Relaxed structures from a DFT study of Ge on Ga's site next to interstitial N in GaN (P63mc)

They can include metastable forms and reference structures, such as a clean host or a free molecule. Learned potentials proposed many of the starting structures, and made any amorphous part.

A periodic cell (Ga149GeN151, charge +2, net moment 2 μB), relaxed in r2SCAN:
301
Lattice="15.919 0 0 -7.9595 13.7863 0 0 0 15.5531" pbc="T T T"
Ga 3.219 1.817 0.024
Ga 6.385 1.83 0.003
Ga 12.732 1.838 0.015
Ga 4.855 4.6 0.012
Ga 7.963 4.598 0.001
Ga 11.076 4.607 0.001
Ga -1.855 4.747 0.033
Ga -3.227 7.405 0.001
Ga -0.002 7.355 0.015
Ga 3.207 7.383 0.008
Ga 6.373 7.359 0.004
Ga 9.537 7.361 -0.001
Ga -4.777 10.105 0.001
Ga 1.592 10.113 0.002
Ga 4.777 10.109 0.001
Ga 7.956 10.102 0.004
Ga -6.332 12.796 0.012
Ga 6.353 12.831 0.008
Ga -3.168 12.856 0.003
Ga 0.006 12.863 0
Ga 3.181 12.865 0.002
Ga 0.056 1.527 0.154
Ga 1.889 4.702 0.154
N 9.556 1.838 1.949
N -1.584 4.59 1.922
N 11.147 4.595 1.948
N -3.182 7.35 1.948
N 9.551 7.353 1.949
N -1.59 10.106 1.949
N 0.01 1.785 2.036
N 3.191 1.834 1.97
N 6.375 1.837 1.954
N 12.744 1.836 1.958
N 1.643 4.613 2.036
N 4.792 4.593 1.961
N 7.967 4.596 1.952
N 0.006 7.346 1.958
N 3.189 7.355 1.957
N 6.37 7.353 1.954
N -4.773 10.103 1.952
N 1.595 10.108 1.952
N 4.778 10.108 1.951
N 7.96 10.108 1.954
N -6.358 12.854 1.961
N -3.179 12.861 1.954
N 0.004 12.865 1.952
N 3.187 12.865 1.952
N 6.368 12.861 1.957
Ga 1.632 0.886 2.648
Ga 4.794 0.908 2.601
Ga 7.966 0.914 2.594
Ga 11.138 0.914 2.594
Ga 14.305 0.893 2.638
Ga 0.018 3.666 2.579
Ga 3.232 3.658 2.648
Ga 6.385 3.671 2.603
Ga 9.551 3.672 2.596
Ga 12.728 3.668 2.603
Ga -1.589 6.444 2.603
Ga 4.785 6.435 2.603
Ga 7.961 6.434 2.595
Ga 11.139 6.436 2.592
Ga 1.603 6.466 2.638
Ga -3.181 9.193 2.596
Ga 0.002 9.197 2.594
Ga 3.188 9.197 2.599
Ga 6.369 9.19 2.597
Ga 9.552 9.189 2.595
Ga -4.763 11.935 2.603
Ga -1.585 11.945 2.594
Ga 1.594 11.947 2.594
Ga 4.772 11.941 2.599
Ga 7.962 11.939 2.603
N 7.962 0.917 4.545
N 11.143 0.917 4.543
N 0.003 3.675 4.532
N 9.552 3.674 4.543
N 12.738 3.676 4.544
N -1.591 6.431 4.544
N 7.959 6.433 4.545
N 11.142 6.434 4.539
N -3.182 9.191 4.543
N 0.001 9.192 4.543
N 3.185 9.191 4.548
N 6.367 9.191 4.547
N 9.552 9.191 4.545
N -1.589 11.946 4.545
N 1.594 11.947 4.545
N 4.776 11.946 4.548
N 1.605 0.911 4.58
N 4.783 0.915 4.551
N 14.323 0.912 4.572
N 3.197 3.669 4.58
N 6.372 3.674 4.551
N 1.595 6.44 4.572
N 4.777 6.432 4.551
N -4.772 11.945 4.551
N 7.961 11.947 4.551
Ga 0.002 1.834 5.186
Ga 3.2 1.828 5.208
Ga 6.374 1.835 5.19
Ga 9.551 1.836 5.184
Ga 12.727 1.834 5.188
Ga -1.59 4.594 5.181
Ga 1.596 4.595 5.186
Ga 4.79 4.599 5.2
Ga 7.963 4.597 5.186
Ga 11.138 4.599 5.177
Ga -3.19 7.355 5.177
Ga -0.001 7.362 5.188
Ga 3.194 7.359 5.197
Ga 6.371 7.354 5.187
Ga 9.549 7.354 5.182
Ga -4.775 10.106 5.186
Ga -1.591 10.111 5.184
Ga 1.593 10.111 5.186
Ga 4.777 10.109 5.189
Ga 7.959 10.106 5.187
Ga -6.364 12.852 5.2
Ga -3.178 12.862 5.19
Ga 0.002 12.866 5.185
Ga 3.183 12.865 5.186
Ga 6.367 12.855 5.197
N -0.001 1.837 7.144
N 6.368 1.838 7.142
N 9.55 1.838 7.136
N 12.729 1.835 7.136
N -1.597 4.598 7.137
N 1.592 4.596 7.144
N 4.779 4.599 7.148
N 7.957 4.597 7.138
N 11.134 4.599 7.127
N -3.192 7.358 7.127
N 0 7.359 7.136
N 3.187 7.356 7.146
N 6.366 7.354 7.139
N 9.547 7.355 7.134
N -4.779 10.111 7.138
N -1.593 10.111 7.136
N 1.592 10.11 7.139
N 4.774 10.11 7.141
N 7.957 10.11 7.139
N -6.369 12.862 7.148
N -3.184 12.867 7.142
N 0 12.867 7.137
N 3.183 12.866 7.139
N 6.366 12.863 7.146
N 3.189 1.835 7.154
Ga 12.716 3.673 7.748
Ga -1.599 6.452 7.748
Ga 1.597 0.912 7.769
Ga 4.783 0.914 7.783
Ga 7.959 0.917 7.776
Ga 11.135 0.915 7.775
Ga 14.318 0.913 7.762
Ga -0.003 3.678 7.753
Ga 3.192 3.675 7.769
Ga 6.37 3.675 7.779
Ga 9.545 3.676 7.77
Ga 1.592 6.444 7.762
Ga 4.779 6.438 7.781
Ga 7.957 6.435 7.774
Ga 11.136 6.438 7.765
Ga -3.187 9.197 7.77
Ga -0.001 9.199 7.775
Ga 3.183 9.195 7.779
Ga 6.366 9.191 7.777
Ga 9.548 9.192 7.774
Ga -4.773 11.946 7.779
Ga -1.591 11.949 7.776
Ga 1.59 11.949 7.775
Ga 4.771 11.946 7.779
Ga 7.957 11.943 7.781
N 1.593 0.919 9.731
N 4.774 0.92 9.737
N 7.957 0.919 9.729
N 11.139 0.919 9.73
N 14.317 0.918 9.725
N -0.013 3.683 9.732
N 3.185 3.675 9.731
N 6.362 3.676 9.733
N 9.54 3.676 9.724
N 12.705 3.671 9.702
N 1.588 6.442 9.725
N 4.771 6.436 9.735
N 7.953 6.436 9.727
N 11.134 6.438 9.719
N -1.602 6.462 9.702
N -3.189 9.201 9.724
N -0.002 9.195 9.73
N 3.181 9.192 9.735
N 6.364 9.193 9.731
N 9.546 9.195 9.727
N -1.593 11.95 9.729
N 1.59 11.949 9.729
N 4.773 11.95 9.735
N -4.778 11.953 9.733
N 7.955 11.951 9.735
Ga -1.645 4.626 10.243
Ga -0.005 1.819 10.293
Ga 1.606 4.609 10.293
Ga 11.12 4.604 10.348
Ga -3.203 7.368 10.348
Ga 3.189 1.835 10.365
Ga 6.369 1.838 10.368
Ga 9.545 1.839 10.363
Ga 12.723 1.837 10.354
Ga 4.78 4.6 10.364
Ga 7.952 4.6 10.361
Ga -0.005 7.363 10.354
Ga 3.186 7.359 10.366
Ga 6.366 7.356 10.367
Ga 9.541 7.358 10.361
Ga -4.783 10.114 10.361
Ga -1.596 10.115 10.363
Ga 1.59 10.114 10.366
Ga 4.774 10.11 10.367
Ga 7.955 10.109 10.367
Ga -6.37 12.861 10.364
Ga -3.183 12.866 10.368
Ga -0.001 12.868 10.366
Ga 3.179 12.866 10.366
Ga 6.363 12.862 10.366
N -1.629 4.616 12.211
N 3.18 1.84 12.328
N 6.366 1.839 12.322
N 9.551 1.841 12.318
N 12.737 1.844 12.319
N -0.007 1.9 12.307
N 1.535 4.57 12.307
N 4.755 4.597 12.322
N 7.949 4.601 12.315
N 11.129 4.606 12.305
N -0.005 7.348 12.319
N 3.168 7.337 12.327
N -3.2 7.359 12.305
N 6.358 7.354 12.322
N 9.54 7.359 12.316
N -4.786 10.116 12.315
N -1.594 10.108 12.318
N 1.589 10.108 12.321
N 4.773 10.111 12.321
N 7.953 10.117 12.322
N -6.379 12.884 12.322
N -3.186 12.868 12.322
N 0 12.867 12.32
N 3.184 12.87 12.321
N 6.373 12.888 12.327
Ge -0.077 3.721 12.636
Ga 9.534 3.677 12.95
Ga 12.684 3.671 12.937
Ga -1.613 6.48 12.937
Ga -3.193 9.205 12.95
Ga 1.615 0.914 12.97
Ga 4.787 0.912 12.964
Ga 7.96 0.917 12.958
Ga 11.133 0.916 12.96
Ga 14.306 0.922 12.971
Ga 3.199 3.659 12.97
Ga 6.366 3.675 12.954
Ga 4.775 6.436 12.964
Ga 7.952 6.437 12.957
Ga 11.125 6.444 12.952
Ga 1.579 6.45 12.971
Ga -0.002 9.201 12.96
Ga 3.181 9.194 12.956
Ga 6.364 9.192 12.96
Ga 9.544 9.195 12.957
Ga -4.775 11.949 12.954
Ga -1.59 11.948 12.958
Ga 1.59 11.949 12.959
Ga 4.771 11.949 12.956
Ga 7.957 11.947 12.964
N -0.402 3.908 14.497
N 1.647 0.85 14.918
N 4.792 0.909 14.917
N 7.969 0.912 14.911
N 11.156 0.92 14.913
N 14.344 0.92 14.925
N 3.271 3.663 14.918
N 6.395 3.665 14.906
N 9.532 3.669 14.902
N 12.661 3.676 14.891
N 1.599 6.418 14.925
N 4.779 6.433 14.919
N 7.955 6.434 14.911
N 11.131 6.44 14.908
N -1.629 6.497 14.891
N -3.187 9.21 14.902
N 0.006 9.179 14.913
N 3.184 9.195 14.909
N 6.365 9.192 14.913
N 9.549 9.194 14.911
N -4.753 11.929 14.906
N -1.581 11.943 14.911
N 1.596 11.946 14.911
N 4.771 11.945 14.909
N 7.961 11.946 14.919
N 0.467 3.406 15.267
Ga 9.553 1.833 15.551
Ga -1.587 10.11 15.551

A periodic cell (Ga149GeN151, charge +1, net moment 1 μB), relaxed in r2SCAN:
301
Lattice="15.919 0 0 -7.9595 13.7863 0 0 0 15.5531" pbc="T T T"
Ga 12.708 1.852 0.007
Ga -1.601 4.573 0.021
Ga 1.591 4.559 0.026
Ga 4.779 4.595 0.001
Ga 7.957 4.598 -0.001
Ga 11.133 4.6 0.005
Ga 0.001 7.34 0.008
Ga 3.18 7.34 -0.001
Ga 6.367 7.354 0
Ga 9.548 7.355 -0.001
Ga 1.592 10.102 0.001
Ga 3.18 12.863 0.002
Ga 6.374 12.856 0.007
N 0.469 1.639 1.509
N 3.317 1.843 1.931
N 6.399 1.847 1.941
N 9.511 1.851 1.944
N 12.591 1.858 1.946
N -3.202 7.367 1.949
N -4.769 10.095 1.942
N 4.773 10.111 1.948
N -6.318 12.82 1.929
N -3.163 12.858 1.946
N -1.634 4.65 1.969
N 1.572 4.586 1.98
N 4.77 4.603 1.953
N 7.95 4.608 1.951
N 11.123 4.612 1.956
N -0.002 7.35 1.962
N 3.184 7.353 1.952
N 6.364 7.364 1.952
N 9.54 7.366 1.951
N -1.588 10.102 1.951
N 1.592 10.104 1.953
N 7.954 10.135 1.95
N 0.004 12.864 1.95
N 3.172 12.865 1.955
N 6.351 12.894 1.956
N -0.473 2.102 2.339
Ga 1.833 0.834 2.575
Ga 4.856 0.907 2.596
Ga 7.956 0.914 2.594
Ga 11.053 0.914 2.602
Ga 3.19 3.672 2.602
Ga 6.366 3.682 2.589
Ga 9.534 3.685 2.592
Ga 12.703 3.692 2.608
Ga 1.601 6.45 2.604
Ga 4.778 6.44 2.594
Ga 7.953 6.443 2.592
Ga 11.128 6.448 2.595
Ga -1.62 6.482 2.606
Ga -3.183 9.193 2.593
Ga 0.003 9.19 2.597
Ga 3.183 9.19 2.593
Ga 6.368 9.2 2.591
Ga 9.545 9.202 2.588
Ga -4.736 11.911 2.59
Ga -1.577 11.936 2.591
Ga 1.586 11.938 2.595
Ga 4.757 11.935 2.596
Ga 7.963 11.976 2.593
Ga 14.056 0.876 2.682
Ga -0.046 3.898 2.773
N 1.59 0.937 4.494
N 4.779 0.92 4.545
N 7.952 0.918 4.546
N 6.365 3.679 4.542
N 9.543 3.68 4.546
N 4.775 6.44 4.546
N 7.955 6.44 4.544
N 11.136 6.444 4.547
N -3.189 9.201 4.545
N -0.001 9.193 4.548
N 3.183 9.196 4.544
N 6.366 9.199 4.543
N 9.547 9.201 4.54
N -1.591 11.947 4.542
N 1.588 11.947 4.546
N 4.767 11.949 4.546
N -4.776 11.955 4.539
N 7.953 11.965 4.541
N 11.119 0.921 4.554
N 14.266 0.909 4.604
N 3.178 3.686 4.551
N 12.727 3.686 4.56
N 1.595 6.448 4.555
N -1.605 6.454 4.558
N -0.007 3.76 4.676
Ga -0.023 1.86 5.134
Ga 3.188 1.848 5.183
Ga 6.368 1.844 5.189
Ga 9.533 1.845 5.194
Ga 12.69 1.856 5.225
Ga -1.631 4.635 5.245
Ga 1.616 4.63 5.239
Ga 4.78 4.603 5.185
Ga 7.953 4.603 5.184
Ga 11.127 4.607 5.19
Ga -3.198 7.369 5.194
Ga -0.003 7.36 5.196
Ga 3.188 7.364 5.191
Ga 6.366 7.36 5.185
Ga 9.544 7.362 5.184
Ga -4.78 10.115 5.184
Ga -1.593 10.112 5.187
Ga 1.59 10.111 5.188
Ga 4.772 10.111 5.187
Ga 7.957 10.118 5.179
Ga -6.371 12.878 5.173
Ga -3.179 12.867 5.182
Ga -0.002 12.867 5.187
Ga 3.174 12.868 5.19
Ga 6.354 12.856 5.208
N -0.004 1.841 7.11
N 3.182 1.841 7.131
N 6.367 1.843 7.137
N 9.544 1.843 7.144
N 4.778 4.6 7.136
N 7.956 4.601 7.137
N 11.133 4.602 7.142
N -3.19 7.359 7.145
N -0.002 7.354 7.147
N 3.184 7.357 7.143
N 6.365 7.358 7.137
N 9.547 7.358 7.137
N -4.779 10.112 7.134
N -1.593 10.11 7.138
N 1.591 10.11 7.14
N 4.773 10.112 7.138
N 7.957 10.113 7.13
N -6.369 12.874 7.123
N -3.182 12.867 7.131
N -0.001 12.868 7.138
N 3.18 12.869 7.141
N 12.718 1.848 7.164
N -1.612 4.608 7.18
N 1.602 4.607 7.175
N 6.362 12.864 7.15
Ga 1.585 0.926 7.76
Ga 4.778 0.918 7.765
Ga 7.955 0.919 7.778
Ga 11.129 0.917 7.786
Ga 14.323 0.924 7.764
Ga -0.004 3.679 7.766
Ga 3.193 3.681 7.78
Ga 6.368 3.681 7.777
Ga 9.544 3.681 7.78
Ga 12.716 3.686 7.798
Ga -1.598 6.449 7.796
Ga 1.593 6.447 7.794
Ga 4.776 6.438 7.779
Ga 7.956 6.438 7.776
Ga 11.136 6.44 7.781
Ga -3.187 9.196 7.779
Ga -0.001 9.193 7.781
Ga 3.183 9.193 7.782
Ga 6.366 9.194 7.775
Ga 9.548 9.194 7.773
Ga -1.591 11.947 7.774
Ga 1.588 11.947 7.778
Ga 4.768 11.946 7.781
Ga 7.959 11.948 7.767
Ga -4.774 11.95 7.763
N 1.596 0.917 9.718
N 4.784 0.915 9.716
N 7.96 0.917 9.729
N 11.137 0.915 9.736
N 14.323 0.918 9.724
N -0.001 3.676 9.727
N 3.19 3.68 9.728
N 6.368 3.677 9.729
N 9.549 3.678 9.733
N 12.727 3.679 9.745
N -1.592 6.438 9.744
N 1.592 6.437 9.743
N 4.775 6.435 9.733
N 7.958 6.435 9.73
N 11.141 6.435 9.734
N -3.183 9.189 9.731
N 0.001 9.189 9.734
N 3.184 9.189 9.735
N 6.366 9.191 9.729
N 9.55 9.191 9.726
N -4.769 11.943 9.714
N -1.589 11.944 9.726
N 1.591 11.945 9.73
N 4.771 11.945 9.732
N 7.958 11.943 9.718
Ga 0 1.835 10.338
Ga 3.2 1.841 10.337
Ga -6.363 12.852 10.334
Ga 6.366 12.86 10.349
Ga 6.372 1.839 10.361
Ga 9.547 1.84 10.369
Ga 12.727 1.838 10.358
Ga -1.596 4.597 10.362
Ga 1.595 4.596 10.357
Ga 4.78 4.598 10.369
Ga 7.958 4.598 10.369
Ga 11.135 4.599 10.376
Ga -3.187 7.353 10.374
Ga 0.001 7.355 10.379
Ga 3.185 7.353 10.376
Ga 6.367 7.353 10.368
Ga 9.549 7.354 10.368
Ga -4.774 10.106 10.361
Ga -1.59 10.108 10.367
Ga 1.591 10.108 10.371
Ga 4.775 10.107 10.37
Ga 7.959 10.106 10.363
Ga -3.179 12.863 10.355
Ga 0.001 12.864 10.366
Ga 3.18 12.863 10.369
N 0.008 1.822 12.306
N 3.213 1.842 12.288
N 6.377 1.838 12.314
N 9.553 1.838 12.321
N 12.73 1.838 12.316
N -1.592 4.588 12.322
N 1.594 4.587 12.318
N 4.777 4.594 12.324
N 7.96 4.596 12.322
N 11.142 4.594 12.329
N -3.181 7.344 12.328
N 0.002 7.344 12.332
N 3.182 7.346 12.331
N 6.367 7.352 12.322
N 9.551 7.351 12.322
N -4.771 10.099 12.315
N -1.588 10.103 12.321
N 1.593 10.104 12.324
N 4.775 10.106 12.325
N 7.96 10.107 12.319
N -6.358 12.837 12.285
N -3.176 12.86 12.308
N 0.004 12.862 12.318
N 3.185 12.862 12.322
N 6.368 12.857 12.31
Ga 1.638 0.891 12.838
Ga 4.794 0.91 12.941
Ga 14.312 0.907 12.892
Ga 0.001 3.674 12.906
Ga -4.761 11.933 12.941
Ga 7.963 11.942 12.944
Ga 7.964 0.913 12.953
Ga 11.137 0.913 12.953
Ga 3.19 3.673 12.951
Ga 6.37 3.674 12.958
Ga 9.548 3.676 12.961
Ga 12.731 3.676 12.959
Ga -1.59 6.428 12.963
Ga 1.592 6.425 12.967
Ga 4.778 6.432 12.962
Ga 7.959 6.434 12.96
Ga 11.141 6.433 12.962
Ga -3.178 9.183 12.956
Ga 0.003 9.185 12.963
Ga 3.183 9.186 12.962
Ga 6.368 9.188 12.959
Ga 9.553 9.188 12.956
Ga -1.585 11.94 12.954
Ga 1.592 11.942 12.959
Ga 4.773 11.942 12.957
N 1.642 0.889 14.784
N 4.793 0.906 14.894
N 7.967 0.91 14.905
N 11.15 0.913 14.906
N 14.357 0.936 14.884
N -0.001 3.579 14.897
N 3.18 3.667 14.912
N 6.366 3.673 14.912
N 9.55 3.675 14.915
N 12.734 3.674 14.919
N -1.581 6.401 14.919
N 1.582 6.393 14.926
N 4.775 6.43 14.915
N 7.958 6.435 14.913
N 11.142 6.433 14.915
N -3.174 9.178 14.909
N 0.005 9.175 14.916
N 3.183 9.181 14.916
N 6.369 9.194 14.913
N 9.552 9.194 14.91
N -4.758 11.938 14.896
N -1.582 11.936 14.908
N 1.597 11.94 14.913
N 4.784 11.957 14.915
N 7.963 11.956 14.906
Ge 0.072 1.739 15.304
Ga 3.23 1.839 15.536
Ga 6.382 1.835 15.544
Ga 9.548 1.837 15.548
Ga -4.766 10.096 15.544
Ga 4.775 10.106 15.549
Ga -6.346 12.832 15.531
Ga -3.167 12.857 15.545
Ga 0.005 12.861 15.55
Ga -3.181 7.342 15.551
Ga -1.585 10.1 15.551
Ga 7.961 10.108 15.551

A periodic cell (Ga149GeN151), relaxed in r2SCAN:
301
Lattice="15.919 0 0 -7.9595 13.7863 0 0 0 15.5531" pbc="T T T"
Ga 12.729 1.854 0.011
Ga -1.609 4.592 0.011
Ga 1.586 4.566 0.021
Ga 4.771 4.592 0.001
Ga 7.954 4.597 0
Ga 11.134 4.6 0.006
Ga 0 7.345 0.004
Ga 3.179 7.344 -0.001
Ga 6.364 7.354 0.001
Ga 9.547 7.356 0
Ga 1.596 10.107 0.001
Ga 4.78 10.117 -0.001
Ga 7.96 10.115 0.001
Ga 3.19 12.87 0.004
Ga 6.389 12.886 0.021
N 0.485 1.557 1.514
N 3.317 1.83 1.933
N 6.403 1.842 1.942
N 9.522 1.848 1.945
N 12.623 1.851 1.947
N -1.66 4.686 1.947
N -3.207 7.373 1.945
N -4.762 10.077 1.942
N -6.294 12.755 1.933
N -3.156 12.851 1.947
N 1.564 4.59 1.968
N 4.761 4.595 1.952
N 7.946 4.603 1.951
N 11.123 4.607 1.956
N -0.002 7.356 1.957
N 3.181 7.353 1.95
N 6.359 7.357 1.952
N 9.537 7.359 1.951
N -1.584 10.102 1.951
N 1.595 10.107 1.953
N 4.774 10.112 1.95
N 7.952 10.122 1.952
N 0.01 12.864 1.951
N 3.179 12.866 1.957
N 6.358 12.893 1.968
N -0.387 2.061 2.525
Ga 1.808 0.794 2.55
Ga 4.851 0.903 2.595
Ga 7.963 0.915 2.594
Ga 11.079 0.919 2.601
Ga 3.168 3.656 2.592
Ga 6.359 3.677 2.587
Ga 9.536 3.682 2.591
Ga 12.718 3.685 2.599
Ga 1.594 6.44 2.599
Ga 4.771 6.432 2.592
Ga 7.95 6.438 2.591
Ga 11.13 6.443 2.591
Ga -1.624 6.488 2.601
Ga -3.179 9.189 2.594
Ga 0.007 9.191 2.595
Ga 3.185 9.19 2.592
Ga 6.366 9.195 2.592
Ga 9.546 9.197 2.587
Ga -4.724 11.89 2.595
Ga -1.572 11.936 2.591
Ga 1.594 11.941 2.595
Ga 4.77 11.942 2.599
Ga 7.969 11.971 2.592
Ga 14.122 0.894 2.715
Ga -0.082 3.866 2.715
N 1.621 0.901 4.487
N 4.787 0.914 4.546
N 7.951 0.916 4.546
N 3.172 3.679 4.545
N 6.361 3.676 4.541
N 9.539 3.679 4.546
N 4.772 6.435 4.545
N 7.952 6.437 4.544
N 11.134 6.442 4.546
N -3.186 9.199 4.546
N 0 9.194 4.548
N 3.181 9.192 4.544
N 6.363 9.193 4.545
N 9.547 9.196 4.541
N -4.766 11.94 4.546
N -1.587 11.945 4.543
N 1.589 11.946 4.548
N 7.951 11.956 4.545
N 11.108 0.92 4.554
N 12.723 3.683 4.556
N -1.611 6.462 4.554
N 1.595 6.451 4.55
N 4.761 11.936 4.55
N 14.218 0.878 4.654
N -0.019 3.791 4.654
Ga -0.029 1.855 4.984
Ga 3.183 1.836 5.172
Ga 6.367 1.841 5.187
Ga 9.53 1.843 5.193
Ga 12.681 1.851 5.234
Ga -1.631 4.635 5.234
Ga 1.602 4.624 5.221
Ga 4.77 4.595 5.178
Ga 7.95 4.6 5.183
Ga 11.128 4.603 5.184
Ga -3.199 7.368 5.193
Ga -0.005 7.357 5.19
Ga 3.184 7.36 5.188
Ga 6.362 7.355 5.184
Ga 9.542 7.358 5.183
Ga -4.779 10.109 5.187
Ga -1.592 10.11 5.186
Ga 1.591 10.11 5.187
Ga 4.769 10.105 5.188
Ga 7.956 10.115 5.178
Ga 6.347 12.844 5.221
Ga -6.366 12.868 5.172
Ga -3.178 12.863 5.181
Ga -0.001 12.866 5.186
Ga 3.177 12.868 5.19
N -0.004 1.84 7.055
N 3.184 1.839 7.124
N 6.366 1.841 7.137
N 9.541 1.842 7.145
N 4.776 4.598 7.132
N 7.953 4.599 7.136
N 11.129 4.603 7.139
N -3.193 7.359 7.145
N -0.003 7.354 7.143
N 3.182 7.356 7.141
N 6.363 7.355 7.138
N 9.544 7.356 7.136
N -4.78 10.109 7.137
N -1.593 10.109 7.139
N 1.591 10.11 7.141
N 4.771 10.109 7.141
N 7.956 10.108 7.132
N -6.369 12.866 7.124
N -3.181 12.865 7.132
N -0.001 12.868 7.139
N 3.18 12.868 7.143
N 12.709 1.852 7.175
N -1.618 4.61 7.175
N 1.601 4.607 7.163
N 6.361 12.852 7.163
Ga 1.57 0.931 7.731
Ga 14.335 0.931 7.733
Ga -0.007 3.663 7.733
Ga 4.773 0.918 7.762
Ga 7.954 0.919 7.779
Ga 11.129 0.918 7.79
Ga 3.187 3.677 7.77
Ga 6.364 3.679 7.774
Ga 9.542 3.68 7.779
Ga 12.715 3.687 7.796
Ga -1.598 6.446 7.79
Ga 1.59 6.441 7.786
Ga 4.772 6.434 7.776
Ga 7.954 6.436 7.775
Ga 11.135 6.439 7.779
Ga -3.187 9.195 7.779
Ga -0.001 9.192 7.778
Ga 3.182 9.191 7.782
Ga 6.365 9.192 7.776
Ga 9.547 9.192 7.774
Ga -1.591 11.947 7.774
Ga 1.59 11.947 7.778
Ga 4.768 11.945 7.786
Ga 7.96 11.944 7.77
Ga -4.776 11.95 7.762
N 1.593 0.918 9.701
N 4.783 0.915 9.714
N 7.959 0.918 9.731
N 11.135 0.916 9.739
N 14.325 0.921 9.706
N -0.003 3.677 9.706
N 3.188 3.679 9.721
N 6.366 3.678 9.728
N 9.547 3.678 9.732
N 12.724 3.682 9.743
N -1.593 6.441 9.739
N 1.591 6.439 9.737
N 4.774 6.434 9.731
N 7.956 6.435 9.73
N 11.139 6.436 9.732
N -3.183 9.191 9.731
N 0.001 9.191 9.732
N 3.184 9.19 9.735
N 6.366 9.191 9.731
N 9.549 9.191 9.728
N -4.769 11.943 9.714
N -1.588 11.945 9.726
N 1.592 11.946 9.732
N 4.77 11.946 9.737
N 7.958 11.942 9.721
Ga -0.001 1.838 10.326
Ga 3.192 1.839 10.33
Ga 1.59 4.593 10.346
Ga -6.365 12.859 10.33
Ga 6.368 12.869 10.346
Ga 6.368 1.838 10.361
Ga 9.548 1.84 10.371
Ga 12.733 1.838 10.351
Ga -1.594 4.597 10.351
Ga 4.775 4.596 10.367
Ga 7.956 4.597 10.369
Ga 11.135 4.6 10.375
Ga -3.188 7.354 10.371
Ga 0 7.355 10.373
Ga 3.183 7.353 10.373
Ga 6.365 7.354 10.368
Ga 9.547 7.354 10.369
Ga -4.776 10.108 10.361
Ga -1.591 10.109 10.367
Ga 1.592 10.109 10.371
Ga 4.775 10.109 10.373
Ga 7.958 10.109 10.367
Ga -3.181 12.865 10.355
Ga 0.001 12.866 10.367
Ga 3.181 12.865 10.373
N 0.01 1.832 12.29
N 3.209 1.842 12.281
N 6.375 1.838 12.314
N 9.554 1.84 12.323
N 12.734 1.84 12.31
N -1.595 4.595 12.31
N 1.593 4.592 12.308
N 4.775 4.595 12.321
N 7.957 4.597 12.322
N 11.139 4.597 12.327
N -3.185 7.349 12.323
N 0.003 7.35 12.326
N 3.182 7.35 12.328
N 6.365 7.353 12.322
N 9.549 7.353 12.322
N -4.773 10.102 12.314
N -1.588 10.106 12.319
N 1.594 10.108 12.324
N 4.777 10.112 12.328
N 7.959 10.11 12.321
N -6.359 12.842 12.281
N -3.176 12.862 12.308
N 0.005 12.864 12.319
N 3.187 12.866 12.326
N 6.371 12.867 12.308
Ga 1.629 0.897 12.846
Ga 4.788 0.913 12.943
Ga 14.324 0.919 12.905
Ga -0.002 3.678 12.905
Ga 3.184 3.672 12.948
Ga -4.765 11.939 12.943
Ga 7.963 11.95 12.948
Ga 7.964 0.916 12.955
Ga 11.144 0.918 12.955
Ga 6.367 3.675 12.958
Ga 9.548 3.678 12.963
Ga 12.732 3.678 12.954
Ga -1.591 6.433 12.955
Ga 1.591 6.427 12.962
Ga 4.776 6.432 12.962
Ga 7.957 6.434 12.961
Ga 11.14 6.435 12.963
Ga -3.18 9.188 12.955
Ga 0.003 9.188 12.962
Ga 3.185 9.19 12.963
Ga 6.368 9.191 12.962
Ga 9.552 9.191 12.958
Ga -1.586 11.944 12.955
Ga 1.595 11.946 12.962
Ga 4.781 11.951 12.962
N 1.638 0.892 14.781
N 4.79 0.908 14.894
N 7.969 0.913 14.906
N 11.158 0.919 14.907
N 14.373 0.959 14.882
N -0.012 3.616 14.882
N 3.175 3.668 14.907
N 6.363 3.674 14.911
N 9.548 3.677 14.914
N 12.73 3.679 14.911
N -1.586 6.42 14.907
N 1.584 6.405 14.919
N 4.773 6.43 14.914
N 7.956 6.435 14.913
N 11.14 6.436 14.914
N -3.175 9.185 14.906
N 0.007 9.182 14.914
N 3.188 9.188 14.916
N 6.369 9.194 14.914
N 9.551 9.195 14.911
N -4.759 11.94 14.894
N -1.579 11.94 14.908
N 1.602 11.945 14.914
N 4.796 11.969 14.919
N 7.962 11.959 14.907
Ge 0.092 1.784 15.37
Ga 3.214 1.835 15.543
Ga 6.379 1.834 15.545
Ga 9.554 1.838 15.549
Ga -3.183 7.349 15.549
Ga -4.767 10.102 15.545
Ga -6.35 12.842 15.543
Ga -3.17 12.859 15.546
Ga -1.585 10.103 15.551
Ga 0.009 12.864 15.551
